Computed values

- Al$_{6}$MoNb [P4/mmm]: r²SCAN G-modulus 110 GPa, Young modulus 262 GPa
- In$_{2}$CuAsTe$_{2}$ [I$\bar{4}$m2]: r²SCAN mean atomic volume 30 Å^3/atom
- Ti2InC [P63/mmc]: r²SCAN G-modulus 107 GPa, Young modulus 254 GPa
- CaGeO$_{3}$ garnet: r2SCANh (remark: without LO-TO splitting) highest-frequency Γ mode without LO–TO splitting 838 cm^-1
- Ga5As3Te3 [Cm], (010) surface: r2SCAN+rVV10 γ$_{surf}$ 0.6 J/m^2
- Ni$_{3}$Zn$_{2}$O$_{8}$ [C2/m]: derived from AMSET without the carriers' screening of phonons (r2SCAN's bands fitted to HSE06's, with spin-orbit coupling), and from the phonons' Boltzmann equation (r2SCAN+U) ZT_max (p-type, T = 600 K, κ$_{ph}$ scaled from 300 K) 0.053
- PdCu7 [Fm-3m]: Meep, on r2SCAN image contrast of the mask's dense lines 94.3 %, two-pitch best-focus delta of the mask 12.2 nm
- AlInZnO$_{4}$ [Cmcm]: r2SCANh static dielectric constant 11
- RuHfSi [P$\bar{6}$2m]: r²SCAN magnetization M 0.0 μB per atom
- Y$_{2}$SiTe [R$\bar{3}$m], temperature: 300, mass of: Si, mass: 75.0: Boltzmann equation in the hybrid HSE06, with Si's mass set to 75 (remark: without scattering by electrons; metallic, and in good metals electrons carry most of the heat; the lattice part leaves out scattering by electrons, so may be too high) lattice thermal conductivity along the b axis at room temperature from the Boltzmann transport equation in HSE06 with the atomic mass of one element changed 12.54 W/(m K), c-axis κ$_{L}$ at room temperature (HSE06, phonon BTE, one element's mass modified) 12.58 W/(m K)
- ordered AlSb$_{0.125}$As$_{0.875}$ [F$\bar{4}$3m]: G₀W₀@HSE06 with spin-orbit coupling signed inversion gap at the G0W0 level (negative when bands are inverted) 1.96 eV, energy margin of the class assignment at the G0W0 level 1.96 eV
- wurtzite MgS [P63mc]: G₀W₀@r2SCAN theoretical target G0W0 bandgap for the scissors-shifted spectrum 5.60 eV, theoretical G₀W₀ quasiparticle band gap 5.60 eV
- CdCaSe$_{2}$ [Pmn2$_{1}$]: r2SCAN+rVV10 mean atomic volume 31 Å^3/atom
- In$_{2}$C$_{4}$As$_{2}$N$_{2}$H$_{16}$Se$_{7}$ [C2/c]: HSE theoretical E$_{g}$ 3.1 eV
- Ga3AlN4 [P3m1], wavelength: 670, thickness: 2500, diameter: 30, bias: 5, gap: HSE06, bands: semilocal: a photodiode's simulation (drift-diffusion, with HSE06's gap and AMSET on r2SCAN's bands) photodiode quantum efficiency (QE) at 670 nm 0.00 %, bandwidth × quantum efficiency 0.00 GHz
- PbZn$_{2}$SiP$_{4}$ [I$\bar{4}$]: HSE κ$_{lat}$ (a axis, 300 K, HSE06 BTE) 19.66 W/(m K), phononic thermal conductivity κ$_{ph}$ parallel to the crystallographic b axis at room temperature from the BTE at the HSE06 level 19.66 W/(m K), κ$_{L}$ along c at room temperature (HSE06, phonon BTE) 16.79 W/(m K), Λ at κ$_{cum}$/κ$_{L}$ = 0.5 (HSE06 phonon BTE, 300 K) 430.9 nm, average isotopically pure lattice thermal conductivity at room temperature (BTE, HSE06) 19.10 W/(m K), relative contribution of four-phonon processes to the scattering of heat-carrying modes at room temperature, from the Boltzmann transport equation with HSE06 8.6 %